Simulation summary

Q: What does HSE06 ΔSCF on r2SCAN geometries give for an O atom (neighbours Ga at 1.88 Å (which has 4 O), In at 2.11 Å (5 O), In at 2.25 Å (6 O); 3.24 Å from the defect) at an O vacancy holding one H (charge -1; as H on metal; the missing O was bonded to 2 In and 2 Zn; nearest metals Zn at 2.0 Å, Zn at 2.1 Å, In at 2.1 Å, In at 2.3 Å and In at 3.7 Å) in amorphous In-Ga-Zn oxide (In:Ga:Zn = 5:1:6) (remark: not checked against measurements; a learned potential made the glass; metals trap two of the electrons, and in HSE06 such forms are almost never as stable as charge +1; includes a lasting rearrangement of the glass; without the cell's charged background, about 0.2 eV higher per unit of positive charge)?
A: The ΔE_B(O 1s) with respect to the pristine-film O average is -0.01 eV.

Task: estimate the PBEsol on r2SCAN+rVV10 geometries result for (Ba, F) co-doped anatase TiO2 (1 Ba_Ti + 2 F_O in 16 f.u.) (space group P-4m2, lowest-energy configuration sampled, fully relaxed at zero pressure, a ≤ b in the parent anatase frame) (remark: not checked against measurements).
Answer: site-averaged aa component of the O Born effective charge tensor -3.09 e, bb component of the Born effective charge tensor averaged over O sites -3.09 e, mean O Born charge Z* parallel to the c axis -2.85 e, site-averaged aa component of the F Born effective charge tensor -2.22 e, bb component of the Born effective charge tensor averaged over F sites -2.22 e and mean F Born charge Z* parallel to the c axis -0.87 e

Task: estimate the r2SCAN-D4/SMD//B3LYP-D4 with 12 explicit outer waters result for the aqueous-phase ligand exchange [In(CH3N5)(OH)(H2O)4]²⁺ + CH2N5⁻ → [In(CH2N5)(CH3N5)(OH)(H2O)3]⁺ + H2O (ligand, in any protonation state: 5-aminotetrazolate) (remark: the same calculation in ωB97M-V/SMD missed its lab check; the method's mean absolute error on like measurements is 1.9 log units).
Answer: log10 of the complex formation constant at 25 °C 2.9

Q: What does scalar-relativistic r2SCAN give for an isolated pair of neutral Mn and W atoms (lowest electronic state found)?
A: The highest occupied molecular orbital energy at a separation of 0.3 Å is -5.14 eV, the highest occupied molecular orbital energy at a separation of 0.35 Å is -6.69 eV, the highest occupied molecular orbital energy at a separation of 0.4 Å is -5.35 eV, the highest occupied molecular orbital energy at a separation of 0.45 Å is -4.19 eV, the highest occupied molecular orbital energy at a separation of 0.5 Å is -3.92 eV and the highest occupied molecular orbital energy at a separation of 0.6 Å is -2.65 eV.

Task: estimate the scalar-relativistic Hartree-Fock result for an isolated neutral Ti–Pt atom pair (lowest-lying state found, measured from the free-atom dissociation limit) (remark: not checked against measurements).
Answer: energy relative to the separated atoms at R = 0.7 Å 702.3 eV, energy relative to the separated atoms at R = 0.8 Å 404.3 eV and energy relative to the separated atoms at R = 0.9 Å 240.2 eV

Q: What does GGA-PBEsol give for a random distribution of W on the Ta sublattice of TaC (Fm-3m, no. 225) (c = 2.9/100 per lattice site, or 6% relative to Ta sites only)?
A: The ρ_calc is 14.7 g/cm³ and the volume change relative to the perfect crystal with the same number of lattice sites (uncertainty at least 0.5 percentage points) is -0.4 %.

Task: estimate the r²SCAN result for interstitial H in amorphous In-Ga-Zn oxide (In:Ga:Zn = 5:1:3) (mean over samples) (remark: a learned potential made the glass; the activation energy is too high, to judge by measurements).
Answer: migration energy for long-range transport measured from the global-minimum site, charge state +1 1.45 eV

Q: What does RPBE//rev-vdW-DF2 give for MoCl5 adsorbed on Mo(110) already carrying 14.3 Zn adatoms per square nanometre (supercell area of 1.12 nm²) (remark: the same calculation in rev-vdW-DF2 missed its lab check on clean surfaces)?
A: The adsorption energy (negative values indicate binding) is -1.27 eV.

Task: estimate the PBE0-D3(BJ)/SMD//B3LYP-D4 result for the aqueous cleavage of the Si-O bond of SiH3-OSiH3 (a cluster model of hydrogen silsesquioxane) by water (helped by H3PO4) (3 additional explicit water molecules, 1 M etchant, direct pathway without adduct formation) (remark: this method missed its lab check).
Answer: Gibbs free energy of the reactant complex relative to the separated reactants at 25 °C 25.5 kJ/mol, Gibbs free energy of the transition state (Si–O formation, Si–O cleavage and 3 H transfers) relative to the separated reactants at 25 °C 70.1 kJ/mol and Gibbs free energy of the product complex relative to the separated reactants at 25 °C 27.3 kJ/mol

Task: estimate the r2SCAN ΔSCF on r2SCAN+rVV10 geometries result for a Cl atom (bonded to Si, and to Hf of the surface; Cl-Si 2.14 Å, Cl-surface Hf 2.99 Å) of intact adsorbed SiCl4 on hydroxyl-covered monoclinic HfO2(-111) with OH densities of 2.3 nm⁻² (terminal) and 2.3 nm⁻² (bridging) (adsorbate coverage of 0.76 per nm²) (remark: not checked against measurements; at best metastable, as a reacted form is lower).
Answer: chemical shift ΔE_b of the chlorine 2p3/2 binding energy relative to chlorine bonded to silicon in SiCl4 vapour -1.79 eV, initial-state contribution to the Cl 2p3/2 core-level shift relative to Cl bonded to Si in gas-phase SiCl4 -0.34 eV and final-state contribution to the Cl 2p3/2 core-level shift relative to Cl bonded to Si in gas-phase SiCl4 -1.45 eV

Task: estimate the rev-vdW-DF2 result for *Rh(CH2CHCH2)2 → *Rh(CH2CHCH2)(CH2CHCH) + *H over Rh(111).
Answer: stretched C-H bond length in the TS geometry (bond breaking) 1.39 Å, magnitude of the TS imaginary frequency with the slab atoms held fixed 587 cm^-1, net QTAIM charge on the adsorbate in the transition state -0.08 e and E_ZPE(TS) − E_ZPE(IS) -0.12 eV

Q: What does r2SCAN-D4//ωB97X-D3(BJ) give for gaseous MnI(CO)4 (name: tetracarbonyliodomanganese) (remark: not checked against measurements; a ground state's spin is unsure)?
A: The adiabatic IE is 9.23 eV.

Q: What does RPBE//rev-vdW-DF2 give for BF2 on the (111) surface of platinum (remark: the same calculation in rev-vdW-DF2 missed its lab check)?
A: The formation energy relative to HF(g), BH3(g) and H2(g) is -3.21 eV.

Q: What does transition-state theory on optB88-vdW//r2SCAN+rVV10 give for the reaction [C4H9S]* + Ru(EtCp)2 → EtCp* + [C4H9S]Ru(EtCp) (Ru(EtCp)2 = bis(ethylcyclopentadienyl)ruthenium) at a full inhibitor layer of butanethiol (bound by BuSH → C4H9S* + ½ H2; 5.7 per nm²) on pristine Ru(0001) (1.57 nm² slab cell, gas phase at 10 Pa) (remark: not checked against measurements; from a constrained structure, not a true saddle; with estimated vibrations)?
A: The lg(k/s⁻¹) for the reaction starting from the adsorbed state, 250 °C is -68.6.

Task: estimate the ωB97M-V//ωB97X-D3(BJ) result for the gas-phase dissociation SiMe2Cl2⁺ → SiMeCl2 + CH3⁺ (remark: not checked against measurements).
Answer: energy change on dissociation at 0 K 3.57 eV

Task: estimate the r2SCAN with semicore states result for an O atom (bonded to 1 In, 1 Ga and 2 Zn at 1.90 to 2.17 Å) (the lower in coupling of 2 such) in am-InGaZnO4 (pristine, quenched model 5) (remark: such values missed their lab check; a learned potential made the glass).
Answer: ¹⁷O quadrupolar coupling constant C_Q -2.92 MHz

Task: estimate the optB88-vdW//rev-vdW-DF2 result for NH2-covered Si-terminated Mo3Si(110) (supercell area of 1.35 nm²) (remark: not checked against measurements; the surface itself rearranges; at best metastable in rev-vdW-DF2).
Answer: mean formation energy per adsorbate at 15.5 per nm², against NH3(g) and H2(g) -0.09 eV

Q: What does HSE06-D3//r2SCAN+rVV10 give for HBr adsorbed at a hydroxylated β-Ga2O3(010) surface with 5.8 singly coordinated and 5.8 bridging OH per nm² (molecular adsorption, coverage 0.73 nm⁻²) (remark: not checked against measurements; at best metastable, as a reacted form is lower in r2SCAN+rVV10)?
A: The E_ads (negative for stable adsorption) is -0.38 eV.

Task: estimate the ωB97M-V//ωB97X-D3(BJ) result for the gas-phase ion-pair formation e⁻ + AlMe2(NMe2) → AlMe(NMe2)⁺ + CH3⁻ + e⁻ (remark: not checked against measurements).
Answer: thermodynamic threshold (T = 0 K) 9.75 eV

Q: What does r2SCAN+rVV10 give for the etch reaction ZnO(s) + 2 HCl(g) + PMe3(g) → ZnCl2(PMe3)(g) + H2O(g) of periodic bulk crystal of ZnO (P63mc)?
A: The energy of the overall reaction per atom removed is -1.04 eV.

Task: estimate the r2SCAN+rVV10 result for the band of the bend of CH bonded to two C and Ru (the 2nd highest in wavenumber of 6 such; one mode per cell) at the reacting site after the step Si-H* + RuCp2 → Si-Ru(C5H5)* + CpH on Si(100)-(2×1) with the dangling bond of each dimer atom saturated by H (1.2 nm² surface cell) (remark: the product may have lower forms).
Answer: harmonic frequency ω 1270 cm^-1 and harmonic wavenumber ν̃ of the deuterated analogue (D instead of H) 997 cm^-1

Q: What does harmonic transition-state theory on rev-vdW-DF2 give for the surface reaction TiI* → Ti* + I* on the Si/Ti-terminated Ti5Si3(0001) surface (remark: this method missed its lab check on barriers; the program warned about an electronic state; the saddle has no imaginary mode on a rigid slab)?
A: The log₁₀(k_−1/s⁻¹), reverse step, per site with θ = 1 for each reacting adsorbate, T = 300 °C is 8.2.

Task: estimate the B3LYP-D4/C-PCM result for the first intermediate in the aqueous cleavage of the Ge-Si bond of Ge(OSiH3)3-SiH3 (a cluster model of SiGe under its native oxide) by HF2⁻ (3 further explicit waters, etchant at 1 mol/L, associative path; at this point: adduct).
Answer: germanium–silicon separation along the bond to the leaving group 2.385 Å, length of the new Ge-F bond 2.003 Å and ∠(new ligand–central atom–leaving group) 85 °

Task: estimate the r2SCAN ΔSCF on r2SCAN+rVV10 geometries result for an F atom (in F5Mo; bonded to Mo, and to Si of the surface; one of 2 alike) of reacted MoF6 (split into F4Mo (on Ni and Si) and 2 × F (on Si)) on clean (010)-oriented NiSi surface (Pnma convention, b shorter than a and c) (adsorbate coverage of 0.89 per nm²) (remark: not checked against measurements; the thin slab distorts; the surface is metastable, as it has a lower form; other products may be lower).
Answer: F 1s BE shift (after adding the work function of the surface without adsorbates, reference: F attached to Mo in MoF6 vapor) -3.35 eV, F 1s BE shift, initial-state part (adsorbate-free surface WF added, reference: F bonded to Mo in gas-phase MoF6) -0.94 eV and final-state relaxation contribution to the F 1s chemical shift from fluorine bonded to molybdenum in the free MoF6 molecule, vacuum-referenced by adding the adsorbate-free surface's work function -2.41 eV

Q: What does HSE06 (partly with r2SCAN force constants) + T-matrix and Boltzmann transport give for Sb on B's site in zinc-blende BP (F-43m) (charge +1, 1 unpaired electron, no free-carrier scattering, 1e20 defects/cm³) (remark: the same calculation in r2SCAN missed its lab check on dopants that give free carriers; leaves out scattering by the defect's spin or reorientation; from a small supercell, whose images affect the defect strongly)?
A: The ⟨τ_ph-def⁻¹⟩ at 1.5 THz (mass difference only) is 0.53 ns⁻¹, the ⟨τ_ph-def⁻¹⟩ at 2 THz (mass difference only) is 2.0 ns⁻¹, the ⟨τ_ph-def⁻¹⟩ at 3 THz (mass difference only) is 21 ns⁻¹, the ⟨τ_ph-def⁻¹⟩ at 4 THz (mass difference only) is 290 ns⁻¹, the ⟨τ_ph-def⁻¹⟩ at 6 THz (mass difference only) is 120 ns⁻¹ and the ⟨τ_ph-def⁻¹⟩ at 8 THz (mass difference only) is 76 ns⁻¹.

Q: What does ωB97X-D3(BJ) give for gaseous MgH(iPr)⁺ (doublet, cation of: hydrido(isopropyl)magnesium)?
A: The distance from central Mg to ligand H is 1.656 Å, the distance from central Mg to ligand C is 2.253 Å and the carbon–magnesium–hydrogen angle is 173 °.

Task: estimate the r2SCAN ΔSCF on r2SCAN+rVV10 geometries result for an S atom (bonded to H and C, and to Al of the surface) of intact adsorbed EtSH on amorphous Al2O3 with 7.2 F atoms/nm² (adsorbate coverage of 0.90 per nm²) (remark: not checked against measurements; one small patch, and a learned potential made the glass; the surface is metastable, as it has a lower form; a bond of the surface opens).
Answer: S 2p3/2 BE shift from S bonded to H and C in ethyl mercaptan vapor 1.35 eV, initial-state part of the S 2p3/2 shift (relative to S bonded to H and C in gaseous EtSH) 2.39 eV and final-state (screening) part of the S 2p3/2 shift (relative to S bonded to H and C in gaseous EtSH) -1.04 eV

Q: What does r²SCAN give for P_i diffusion in ordered Hf0.5Zr0.5O2 (Pc, no. 7) (an ordered alloy, path: the lowest for long-range travel along one line, charge -1) (remark: not checked against measurements)?
A: The diffusion energy barrier is 0.60 eV.

Q: What does r²SCAN give for rock salt AlN with Ca on 8.33% of the cation sites and Si on 8.33% of the cation sites (stress-free, one quasi-random Al40Ca4Si4N48 cell) (remark: the same calculation in r2SCAN+rVV10 missed its lab check)?
A: The energy difference from the wurtzite phase, E − E_wurtzite is 388.0 meV per formula unit.

Task: estimate the DD-PBE0 result for one added water molecule (whole or as two hydroxyls) in amorphous In-Ga-Zn oxide (In:Ga:Zn = 1:3:6) (at a site beside a void where it rests at charge 0 as two hydroxyls, with O bonded to Ga at 1.86 Å, Ga at 1.90 Å, and O bonded to Zn at 1.97 Å, Zn at 2.04 Å, Zn at 2.07 Å, Fermi level at the conduction band minimum, against water vapour) (remark: a learned potential made the glass; not checked against measurements, and a related check on crystals missed; without dispersion; one site in one model).
Answer: E_form, charge state 0 -1.55 eV

Q: What does r2SCAN-D4//ωB97X-D3(BJ) give for gaseous InH3 (name: indium trihydride) (remark: not checked against measurements)?
A: The ionization energy without geometry relaxation is 10.39 eV, the AIE (cation is a loosely bound fragment complex) is 9.50 eV, the vertical electron affinity is 0.48 eV, the electron affinity E(optimized neutral) − E(optimized anion) is 0.67 eV and the anion VDE is 1.24 eV.

Q: What does r2SCAN+rVV10//rev-vdW-DF2 give for CH3CH2CH2CH3* dissociation to CH3CH2CH2CH2* + H* on the RhAl(110) surface exposing both Al and Rh (remark: the same calculation in rev-vdW-DF2 missed its lab check)?
A: The intrinsic activation energy of the surface step, from the adsorbed reactant is 0.87 eV and the transition-state energy relative to the gas-phase reactant is 0.26 eV.